Computed values

- beta-trisilicon tetranitride, Sb substitutional on Si (Sb_{Si}), spin magnetic moments of 1 and 0 μB in charge states -2 and -3, respectively: DD-r2SCAN (remark: it has rearranged away from the named sites; such values missed their lab check) vertical optical ionization energy, electron to the conduction band, initial charge state -3 2.69 eV, Eem for hole capture at q = -3 (vertical, if radiative) 4.26 eV
- m-hafnium dioxide, interstitial C atom (C_{i}), spin state with total moment 1 μB for defect charge +3 and 0 μB for defect charge +2, metastable form of the defect at charge +3: r2SCAN (remark: one charge is never the lowest (negative U); the host also self-traps holes; such energies were too low in their lab check) E_opt (vertical), hole photoionization to the valence band from charge +3 1.67 eV
- gallium(III) nitride, Ga self-interstitial (Ga_{i}), spin magnetic moments of 0 and 1 μB in charge states +3 and +2, respectively: HSE06 (remark: such energies were too low in their lab check) vertical optical ionization energy, electron to the conduction band, initial charge state +2 2.01 eV, Eem for hole capture at q = +2 (vertical, if radiative) 1.20 eV
- monoclinic zirconium oxide [No. 14], In substitutional on Zr (In_{Zr}), spin magnetic moments of 2 and 1 μB in charge states +1 and 0, respectively: DD-r2SCAN (remark: the same atoms are lower as another defect; the host also self-traps holes; such values missed their lab check) E_opt (vertical), hole photoionization to the valence band from charge +1 2.11 eV